Computed values

## cubic ScCo₂Pb (space group Fm3̄m)
HSE06 results
total magnetic moment per atom: 0.79 μB/atom

## SrTiF5 (space group C2/c)
optPBE-vdW results
total magnetic moment per atom: 0.14 μB/atom

## rhombohedral CsOsF₆ (space group R3̄m)
PBEsol results
total magnetic moment per atom: 0.38 μB/atom

## rhombohedral RbOsF₆ (space group R3̄m), on the lattice of CsOsF6
PBEsol results
total magnetic moment per atom: 0.38 μB/atom

## tetragonal rutile VO₂, +0.75% biaxial strain in the (110) plane
rev-vdW-DF2 results
total magnetic moment per atom: 0.33 μB/atom

## monoclinic Cu₂MnGeSe₃Te (space group Cm)
LAK results
total magnetic moment per atom: 0.62 μB/atom

## monoclinic ordered VI₁.₂₅Br₀.₇₅ (space group Cm)
PBEsol+SOC results
remark: not the ground state
total magnetic moment per atom: 1.00 μB/atom

## tetragonal Sr₂Cr₃As₂O₂ (space group I4̄m2)
HSE06 results
total magnetic moment per atom: 0.36 μB/atom

## rhombohedral GdGa₃O₆ (space group R3), +1.2% uniaxial strain along [0001]
HSE06 results
total magnetic moment per atom: 0.70 μB/atom

## Co2LiSn (space group Fm-3m), on the lattice of Co2FeSn
rMS-RPBEl results
total magnetic moment per atom: 0.00 μB/atom

## trigonal ZrV₂S₃Se₃ (space group P3m1)
r2SCAN+D3(BJ) results
total magnetic moment per atom: 0.24 μB/atom

## rhombohedral CuAlF₆ (space group R3̄)
PBEsol results
total magnetic moment per atom: 0.25 μB/atom